Simulation summary

Task: estimate the rev-vdW-DF2 result for atomic H adsorbed on Ru(10-15) precovered with 5.9 CO per nm² (1.69 nm² cell) (remark: this method missed its lab check on clean surfaces; the clean surface's cell may differ in width).
Answer: change in adsorbate binding energy from the clean surface (positive = weakened, negative = strengthened) 0.03 eV

Q: What does RPBE//rev-vdW-DF2 give for N$_2$H$_4$ on Ir(111) in the presence of preadsorbed acac (1.9 ligands/nm²) (1.61 nm² cell, acac: acetylacetonate) (remark: the same calculation in rev-vdW-DF2 missed its lab check on clean surfaces; the clean surface's cell may differ in width)?
A: The change in adsorbate binding energy from the clean surface (positive = weakened, negative = strengthened) is -0.02 eV.

Task: estimate the r2SCAN+rVV10//rev-vdW-DF2 result for CH$_2$OH adsorbed on Rh(111) precovered with 2.5 Me-amd per nm² (1.57 nm² cell, Me-amd: N,N'-dimethylacetamidinate) (remark: the same calculation in rev-vdW-DF2 missed its lab check on clean surfaces; the slab's lower magnetic state isn't used; the clean surface's cell may differ in width).
Answer: change in adsorbate binding energy from the clean surface (positive = weakened, negative = strengthened) 0.00 eV

Task: estimate the r2SCAN+rVV10//rev-vdW-DF2 result for AlH(CH3) adsorbed on Al-terminated RuAl(100) precovered with 2.5 Me-amd per nm² (1.61 nm² cell, Me-amd: N,N'-dimethylacetamidinate) (remark: the same calculation in rev-vdW-DF2 missed its lab check on clean surfaces; the clean surface's cell may differ in width).
Answer: change in adsorbate binding energy from the clean surface (positive = weakened, negative = strengthened) -0.24 eV

Q: What does optB88-vdW//rev-vdW-DF2 give for Si$_3$H$_8$ adsorbed on Si-terminated TaSi$_2$(10$\bar{1}$2) precovered with 7.9 Cl per nm² (cell cross-section 1.53 nm^2) (remark: the same calculation in rev-vdW-DF2 missed its lab check on clean surfaces; the surface itself rearranges; the layer rearranges into a lower form than its reference; an adsorbed state may be short-lived; it may split as it lands; may include a further rebuilding of the surface; the clean surface was searched harder than the layer; it binds differently on the clean surface)?
A: The change in adsorbate binding energy from the clean surface (positive = weakened, negative = strengthened) is 0.45 eV.

Q: What does optB88-vdW//rev-vdW-DF2 give for CHOH adsorbed on Mo(110) precovered with 5.3 I per nm² (1.12 nm² cell) (remark: the same calculation in rev-vdW-DF2 missed its lab check on clean surfaces; an adsorbed state may be short-lived)?
A: The change in adsorbate binding energy from the clean surface (positive = weakened, negative = strengthened) is 0.69 eV.

Q: What does rev-vdW-DF2 give for Ti(N(CH3)2)2Cl2 adsorbed on Al-terminated γ-TiAl(110) precovered with 5.8 C2H5 per nm² (cell cross-section 1.37 nm^2) (remark: this method missed its lab check on clean surfaces; the surface itself rearranges; may include a further rebuilding of the surface; it binds differently on the clean surface)?
A: The change in adsorbate binding energy from the clean surface (positive = weakened, negative = strengthened) is 1.75 eV.

Q: What does optB88-vdW//rev-vdW-DF2 give for Si$_3$H$_8$ adsorbed on the Si-terminated Mo$_3$Si(110) surface precovered with 8.9 Si atoms/nm² (cell cross-section 1.35 nm^2) (remark: the same calculation in rev-vdW-DF2 missed its lab check on clean surfaces; it may split as it lands; it binds differently on the clean surface)?
A: The change in adsorbate binding energy from the clean surface (positive = weakened, negative = strengthened) is 1.24 eV.